According to AM05, an atomically thin sheet of TaSnSSe3 (remark: doubtful) has a WF of 5.12 eV.